* ZrTaIr2 (P4/mmm): DFT-HSE06 (remark: doubtful: it includes the strain energy of another functional's geometry) formation energy -0.81 eV/atom
* Sc₂N(112̄0) (P6₃mc, #186), 6.4 Å thick film: DFT-HSE06 work function 3.09 eV
* zircon-type bismuth vanadate, Bi-site Si, 1 of 6 replaced: DFT-HSE06 (remark: doubtful) calculated widest gap near the Fermi level 2.551 eV
* In₃GaP₃As (P3m1, #156), neutral P monovacancy (next to 4 In), 32 atoms per supercell: DFT-r2SCAN mean outward shift of the defect site's first shell of neighbours -0.207 Å, largest shift of a host atom 0.650 Å
* Fe5CoPd2Ni2 (P4/mmm), Mn substituting for Fe (next to 4 Co, 4 Fe and 4 Ni), 20% Mn: DFT-r2SCAN density of states within about 0.4 eV of the Fermi level 0.633 states/eV per atom, spin polarisation near the Fermi level -59.70 %, net spin moment of the cell 20.14 μB, largest spin moment on one atom 3.599 μB
* LaYSc₂Zn₂In₂ (P4̄m2, #115): PBEsol+SOC (remark: doubtful: it includes the strain energy of another functional's geometry) energy of mixing from YScZnIn and LaScZnIn in the P42/mmc structure -2.977 meV/atom
* Cs₂AsP₂ (C2/m, #12): DFT-r2SCAN volume 37.8 Å³/atom
* Nb₄Co₅Sb₅ (I4̄, #82), neutral Sb monovacancy (4-fold site), 28-atom supercell, elemental reference states: r2SCAN+rVV10 (remark: doubtful: it includes the strain energy of another functional's geometry) formation energy 5.83 eV